First-principles data

Si(110):H (1 H per top Si), etch step (*Si)(*SiH)2SiBr + H2O(g) → (*Si)(*SiH)SiBr(OH) + *SiH2 (H2O breaking the Si-Si chain bond), 1.25 nm² cell | r²SCAN+rVV10 (remark: this method missed its lab check on barriers) | activation energy from the adsorbed state 2.41 eV | energy of the transition state with respect to the infinitely separated reactants 2.22 eV | reverse activation barrier 1.57 eV
amorphous oxide of In and Zn in the atomic ratio 2:1, In atom (bonded to 6 O at 2.07 to 2.27 Å), defect-free, quenched sample 5 | r²SCAN with semicore states (remark: such values missed their lab check, which had only other elements; a learned potential made the glass) | ¹¹⁵In NQCC (C_Q) -232 MHz
amorphous oxide of Ga and Zn in the atomic ratio 1:1, O atom (bonded to 2 Ga and 2 Zn; 3.12 Å from the defect) at interstitial H (charge -1; as H on metal; nearest metals Zn at 1.6 Å, Zn at 2.2 Å, Zn at 2.4 Å, Zn at 2.8 Å and Ga at 2.8 Å) | HSE06 on r²SCAN geometries (remark: such values missed their lab check; a learned potential made the glass; usually not the lowest form at this charge; includes a lasting rearrangement of the glass) | ¹⁷O quadrupole coupling C_Q (eQV_zz/h) -3.55 MHz
TiSi2(001) (Strukturbericht C54, clean surface), N atom (bonded to 2 C and Ta; N-C 1.43 to 1.45 Å, N-Ta 2.04 Å; one of 4 alike) of intact adsorbed Ta(NMe2)5, coverage 0.64 per nm² | r²SCAN ΔSCF on r²SCAN+rVV10 geometries (remark: its lab check passed, but had no case like this; the thin slab distorts; the surface is metastable, as it has a lower form; at best metastable, as a reacted form is lower; the hole is probably overscreened in this small cell) | BE(N 1s) relative to the Fermi edge with single-line experimental calibration 398.54 eV
CH3Br adsorbed on Al-terminated D023-ZrAl3(110) | detailed balance with unit sticking on optB88-vdW//rev-vdW-DF2 (remark: the same calculation in rev-vdW-DF2 missed its lab check on binding energies) | lg(k_des/s⁻¹) at T = 200 °C 10.3 | lg(k_des/s⁻¹) at T = 300 °C 11.0 | lg(k_des/s⁻¹) at T = 400 °C 11.4
β-Si3N4(10-10) with 4.5 NH2 and 4.5 NH per nm², etch step (*N)2Si(OH)2 + H2O(g) → (*N)Si(OH)3 + *NH (H2O breaking the Si-N back bond; once the site has reacted with 1 H2O), 1.32 nm² cell | rev-vdW-DF2//r²SCAN+rVV10 (remark: r2SCAN+rVV10 missed its lab check on barriers; a lower path may exist) | activation energy from the adsorbed state 2.17 eV | energy of the transition state with respect to the infinitely separated reactants 1.55 eV | reverse activation barrier 1.66 eV
protolysis reaction MoBr4(g) + (CH3)3CNH2(g) → Mo((CH3)3CNH)Br3(g) + HBr(g) | transition-state theory with Eckart tunneling on PW6B95-D3(BJ)//ωB97X-D3(BJ) (remark: the same calculation in ωB97M-V missed its lab check on rates) | log10 of the high-pressure-limit rate constant (cm³ molecule⁻¹ s⁻¹) at 100 °C -20.6 | log10 of the high-pressure-limit rate constant (cm³ molecule⁻¹ s⁻¹) at 200 °C -19.4 | log10 of the high-pressure-limit rate constant (cm³ molecule⁻¹ s⁻¹) at 300 °C -18.5 | log10 of the high-pressure-limit rate constant (cm³ molecule⁻¹ s⁻¹) at 400 °C -18.0
reaction AlH(iPr-amd)* → Al(iPr-amd)* + H* on Al/Cu-terminated θ-CuAl2(101), iPr-amd: N,N'-diisopropylacetamidinate | rev-vdW-DF2 (remark: this method puts whole depositions too far uphill) | ΔE of reaction with adsorbates at infinite separation -0.02 eV
reaction Cu(P(CH3)3)(acac)* → Cu(acac)* + P(CH3)3* on Al/Cu-terminated η2-CuAl(001) (axes b < c < a), acac: acetylacetonate | harmonic transition-state theory on rev-vdW-DF2 (remark: this method missed its lab check on barriers) | base-10 logarithm of the forward reaction rate constant in s⁻¹ at 200 °C 4.5 | base-10 logarithm of the forward reaction rate constant in s⁻¹ at 300 °C 5.9 | base-10 logarithm of the forward reaction rate constant in s⁻¹ at 400 °C 6.9 | log10 of the reverse reaction rate per site in s⁻¹ at unit coverages and 300 °C 4.4 | log10 of the reaction probability per incident gas molecule at 300 °C 0.0
[Pb(C2H7O7P2)(H2O)4]+ in water, distorted pentagonal pyramidal, singlet, ligand bound by 2 phosphoryl O, protonated at alcohol O and phosphoryl O ×3; ligand, in any protonation state: 1-hydroxyethane-1,1-diphosphonate | B3LYP-D4/C-PCM with no outer waters | max. harmonic vib. freq. 3819 cm-1
initially bare Pd(100), after adsorbing 13.2 Cl per nm², reaction 1/2 Cl2(g) → Cl(surface), 1.21 nm² cell | r²SCAN+rVV10 (remark: this method missed its lab check; a rebuilt layer, which a real surface needn't reach; its electronic state is in doubt; r2SCAN+rVV10's magnetism here may be an artefact) | coverage-averaged reaction energy, 0 → this coverage -1.48 eV | mean ΔE_rxn from 9.9 nm⁻² up to this coverage -0.89 eV
protonolysis reaction WO(NH2)Cl3(g) + NH3(g) → WO(NH2)2Cl2(g) + HCl(g) | CCSD(T)//ωB97X-D3(BJ) (remark: the same calculation in ωB97M-V missed its lab check on transition metals' reaction enthalpies) | enthalpy change from reactants to products at 298 K 1.7 kJ mol⁻¹